When Cu on C's site in 4H-SiC in P63mc (4H polytype, quasi-cubic (k) C site, neutral, 3 unpaired electrons, 1e20 defects/cm³, averaged over directions) is calculated with HSE06 (partly with r2SCAN force constants) + T-matrix and Boltzmann transport (remark: the same calculation in r2SCAN missed its lab check; leaves out scattering by the defect's spin or reorientation; from a small supercell, whose images affect the defect strongly), the phonon thermal conductivity k_ph at room temperature for a Casimir length of 20 nm is 24.8 W/mK, the phonon thermal conductivity k_ph at room temperature for a Casimir length of 100 nm is 51.7 W/mK and the phonon thermal conductivity k_ph at room temperature for a Casimir length of 1000 nm is 86.1 W/mK.
When S on N's site in wurtzite AlN in P63mc (charge +1, no free-carrier scattering, averaged over directions) is calculated with HSE06 (partly with r2SCAN force constants) + T-matrix and Boltzmann transport (remark: the same calculation in r2SCAN missed its lab check on dopants that give free carriers; the defect's scattering is probably a little low), the lattice thermal conductivity (LTC) with 1 × 10^17 defects/cm^3 at room temperature is 340 W/mK, the lattice thermal conductivity at room temperature for a defect concentration of 1 × 10¹⁸ cm⁻³ is 335 W/mK, the lattice thermal conductivity (LTC) with 1 × 10^19 defects/cm^3 at room temperature is 300 W/mK, the lattice thermal conductivity (LTC) with 1 × 10^20 defects/cm^3 at room temperature is 193 W/mK and the lattice thermal conductivity (LTC) with 1 × 10^21 defects/cm^3 at room temperature is 85.4 W/mK.
We ran r2SCAN + T-matrix and Boltzmann transport on the Cd_Ga defect in wurtzite GaN in P63mc (charge state -1, free-carrier scattering neglected, defect concentration 1 × 10²⁰ cm⁻³, directionally averaged) (remark: this method missed its lab check on dopants that give free carriers; the defect's scattering is probably a little low) and found that its phonon thermal conductivity k_ph at room temperature for a Casimir length of 20 nm is 16.9 W/mK, its phonon thermal conductivity k_ph at room temperature for a Casimir length of 100 nm is 37.4 W/mK and its phonon thermal conductivity k_ph at room temperature for a Casimir length of 1000 nm is 69.2 W/mK.
We ran HSE06 (partly with r2SCAN force constants) + T-matrix and Boltzmann transport on the Mg_In defect in rhombohedral ZnInGaO4 in R3m (ordered structure, charge state -1, phonon-carrier scattering neglected, defect concentration 1×10²⁰ cm⁻³, directionally averaged) (remark: the same calculation in r2SCAN missed its lab check on dopants that give free carriers; the defect's scattering is probably a little low; the real, disordered material conducts heat much less well) and found that its phonon thermal conductivity k_ph at room temperature for a Casimir length of 20 nm is 5.45 W/mK, its phonon thermal conductivity k_ph at room temperature for a Casimir length of 100 nm is 9.72 W/mK and its phonon thermal conductivity k_ph at room temperature for a Casimir length of 1000 nm is 16.5 W/mK.